First-principles data

With transition-state theory on rev-vdW-DF2//r2SCAN+rVV10, we obtain for the reaction O-[C3H9Si]* + Hf(NEtMe)4 → O-Hf(NEtMe)3* + [C3H9Si]NEtMe (Hf(NEtMe)4 = tetrakis(ethylmethylamido)hafnium) at a full inhibitor layer of (dimethylamino)trimethylsilane (bound by SiMe3(NMe2) + H* → SiC3H9* + C2H7N; 2.5 per nm²), less one molecule per cell, on a-HfO2 slab with 6.7 surface OH per nm² (lateral cell area 1.19 nm², under 10 Pa of gas) (remark: not checked against measurements; crowded by its periodic images; one patch of a glass that a learned potential made; other bonds change too; with estimated vibrations) a common logarithm of the forward reaction rate coefficient (per second, from the adsorbed state) at 250 °C of -5.3.

With RPBE//rev-vdW-DF2, we obtain for AlCl3I(ads) → AlCl2I(ads) + Cl(ads) on Al-terminated θ-phase CuAl2(001) (remark: this method puts whole depositions too far uphill) a reaction energy with each species adsorbed separately of -0.33 eV.

With ωB97M(2)//PBE0-D3(BJ), we obtain for the gas-phase reaction Ru(CO)4(NH3) → Ru(CO)4 + NH3 (remark: this method missed its lab check) a BDE_298 of 93.9 kJ mol⁻¹.

With r2SCAN-D4//ωB97X-D3(BJ), we obtain for the unimolecular decomposition of AlF2(g) to AlF(g) and F(g) (remark: not checked against measurements) a ΔE_diss(0 K) of 4.80 eV.

Calculations on an adatom of Ti on the Se face on free-standing monolayer MoSSe (Janus 2H) with r2SCAN+rVV10 + SOC (remark: the same atoms are lower as another defect; such values missed their lab check) yield a (+/0) CTL above the VBM of 0.88 eV, a donor ionization energy (+/0) of 0.72 eV, an ε(+1/0) − E_vac of -4.94 eV, an acceptor ionization energy (0/-) of 1.76 eV, a (0/-) CTL below the CBM of -0.16 eV and an ε(0/-1) − E_vac of -4.05 eV.

With HSE06, we obtain for S_W in free-standing monolayer 2H-WS2 under 2% biaxial tensile strain (remark: a charge is only barely stable; such values missed their lab check) a (+/0) CTL above the VBM of 0.04 eV, a donor ionization energy (+/0) of 1.83 eV and an ε(+1/0) − E_vac of -5.98 eV.

With optB88-vdW//rev-vdW-DF2, we obtain for the CH3C(C)CHC(C)CH2/Ru(0001) adsorption system (remark: the same calculation in rev-vdW-DF2 missed its lab check) an E_form using CH4 gas and H2 gas as references of 5.56 eV.

Calculations on the gas-phase reaction SiI3CH2CHCH2 → SiI2CH2CHCH2 + I with a collision-limit estimate on r2SCAN-D4//PBE0-D3(BJ) with Lindemann falloff (remark: not checked against measurements) yield a log10 of the upper-bound first-order rate constant (s⁻¹) at 300 °C under 100 Pa of N2 of -8.1.

With PBEsol ΔSCF on r2SCAN geometries, we obtain for a vacancy of Si next to interstitial H in 4H-SiC in P63mc (4H polytype, charge -3, on the Si site with 4 C at 1.88 to 1.89 Å, atom: Si with 4 C at 1.78 to 1.91 Å, 3.0 Å from the defect) (remark: such values missed their lab check; the frozen core may make Si's shifts 10 to 20% too large) a Si 2p core-level shift relative to the same site in the perfect crystal of -1.53 eV and a Si 2p XPS chemical shift vs. the mean of all silicon sites in the defect-free crystal of -1.51 eV.

Calculations on C(i) in NiSi in Pnma with LAK + defect scattering theory (remark: not checked against measurements) yield an orientationally averaged specific residual resistivity (dilute limit) of 26.9 μΩ cm per at.%.

Calculations on a shorted BaTiO3 FeCAP (P4mm phase, (001) orientation) with SrO-terminated SrRuO3(001) on both sides (17 cation planes thick, ending in TiO2, cubic perovskite SrRuO3 strained to fit the film, abrupt single-domain model, with Hf in place of all the outermost cations at its top interface) with PBEsol on r2SCAN+rVV10 geometries (remark: not checked against measurements; a band edge may be pinned at the Fermi level; such voltages were far off in lab checks, mostly with the wrong sign) yield a built-in bias Vbi (TE minus BE electron barrier, D = 0) of -0.08 V.

With rev-vdW-DF2, we obtain for Si-terminated hexagonal MoSi2(10-11) with adsorbed SiHBr3 a longest Br–Si bond in the adsorbed species of 2.23 Å and a d(Si–H) in the adsorbate of 1.48 Å.

With RPBE ΔSCF on r2SCAN+rVV10 geometries, we obtain for an N atom (bonded to 2 C and Sn, and to Al of the surface; N-C 1.47 Å, N-Sn 2.24 Å, N-surface Al 2.08 Å) of intact adsorbed Sn(NMe2)4 on pristine NiAl(110) (coverage = 1.08/nm2) (remark: not checked against measurements; partly dissociated, with a bond stretched by over 18%) a vacuum-referenced N 1s binding-energy shift (using the adsorbate-free surface work function) relative to N bonded to 2 C and Sn in gaseous Sn(NMe2)4 of -0.05 eV.

With ωB97M-V/SMD//B3LYP-D4 with no outer waters, we obtain for the aqueous conversion of [Ni(C2H3O2)(H2O)5]⁺ (octahedral, triplet, ligand bound by 1 carboxyl O) to [Ni(C2H3O2)(H2O)4]⁺ (octahedral, triplet, ligand bound by 2 carboxyl O) (balanced by liquid water; ligand, in any protonation state: acetate) (remark: not checked against measurements) a standard Gibbs energy difference (products − reactants) at 25 °C of 4.4 kJ mol⁻¹.

With LDA on PBEsol geometries, we obtain for Al randomly substituted for Zr in Al3Zr in I4/mmm (D0_23 structure, 12.0 defects per 100 lattice sites, i.e. 48% of the Zr sublattice) a g(EF), electronic density of states per atom at the Fermi level of 0.41 states/(eV atom).

With HSE06 ΔSCF on r2SCAN geometries, we obtain for a metal with a share of the trapped electrons at interstitial H (charge -1; with two electrons trapped on metals) in InGaZnO4 (amorphous, low density, 5.24 g/cm³) (remark: not checked against measurements; a learned potential made the glass; some sites may ionize in a larger cell; most sites include a lasting rearrangement of the glass; most sites are probably less stable than at charge +1) a 1σ width of the Zn 2p core-level shift (CLS) distribution for the 4 sites where that species is Zn of 0.39 eV.

With B2GP-PLYP-D3(BJ)//ωB97X-D3(BJ), we obtain for the reaction ReOF2(g) + e⁻ → ReF2⁺(g) + O(g) + 2e⁻ (remark: not checked against measurements) a thermochemical threshold at 0 K of 16.15 eV.

Calculations on a pair of neutral B and Sb atoms in vacuum (lowest-lying state found, central collision (b = 0), energy in the centre-of-mass frame) with scalar-relativistic CCSD(T) (remark: not checked against measurements) yield a minimum internuclear distance at a collision energy of 1 eV of 1.582 Å, a minimum internuclear distance at a collision energy of 3 eV of 1.500 Å, a minimum internuclear distance at a collision energy of 10 eV of 1.332 Å, a minimum internuclear distance at a collision energy of 30 eV of 1.108 Å, a minimum internuclear distance at a collision energy of 100 eV of 0.834 Å and a minimum internuclear distance at a collision energy of 300 eV of 0.616 Å.

With LDA on r2SCAN+rVV10 geometries, we obtain for a polar Pca2_1 ZrO2(001) slab between the Zr faces of two ZrN(111) electrodes shorted together (abrupt monodomain MFM stack, ferroelectric of 8 cation layers, rs-ZrN strained to its lattice, P with respect to cubic fluorite) (remark: the same calculation in r2SCAN+rVV10 missed its lab check; the electrode is strained by up to 6.2%; a band edge is near the Fermi level in r2SCAN+rVV10, so carriers may spill into the film; includes any change in the interface's bonding) an n-type SBH difference between polarization states (away from minus toward the electrode) of 0.24 eV.

With a collision-limit estimate on ωB97M(2)//PBE0-D3(BJ), we obtain for the gas-phase reaction [Zr(NH2)4]2 → 2 Zr(NH2)4 (remark: not checked against measurements) an upper-limit estimate of log10(k∞ / s⁻¹) at T = 200 °C of 2.4, an upper-limit estimate of log10(k∞ / s⁻¹) at T = 300 °C of 5.6 and an upper-limit estimate of log10(k∞ / s⁻¹) at T = 400 °C of 7.9.

With RPBE//rev-vdW-DF2, we obtain for RuF4 adsorbed on Al-terminated RuAl(100) precovered with 9.3 Al per nm² (1.07 nm² cell) (remark: the same calculation in rev-vdW-DF2 missed its lab check on clean surfaces; an adsorbed state may be short-lived) a ΔE_ads (negative for stable adsorption) of -5.34 eV and a ΔΔE_ads vs. clean surface (positive = weaker binding) of 1.80 eV.

Calculations on vacancy-compensated Ca-doped Pca2₁ HfO2, Ca on 3.12% of cation sites and vacancies on 1.56% of O sites (0% biaxial strain relative to the polar phase's (111) plane, lowest-energy orientation for this phase, one Hf31CaO63 SQS cell) with PBEsol (remark: not checked against measurements) yield a total energy relative to the ferroelectric orthorhombic (Pca2_1) film of 0.0 meV per formula unit.

Calculations on rutile TiO2 with 2 B for Ti and 1 O vacancy in 8 formula units (lowest arrangement found, stress-free, space group P1, the ideal rutile cell's axes a ≤ b) with r2SCAN+rVV10 (remark: not checked against measurements; the rutile cell is probably only metastable; undoped rutile TiO2 comes out much too soft; includes local shifts around the defects) yield a mean polar off-centring of titanium along the a axis of 0.016 Å, an average Ti polar off-centering along b of 0.039 Å and an average polar shift of Ti in the c direction of 0.069 Å.

With r2SCAN with semicore states, we obtain for a Ga atom (bonded to 5 O at 1.89 to 2.04 Å) in amorphous oxide with a metal composition of In:Ga:Zn = 1:4:1 (melt-quench model no. 2, without defects) (remark: such values missed their lab check; a learned potential made the glass) a nuclear quadrupole coupling constant C_Q of ⁷¹Ga of -11.0 MHz.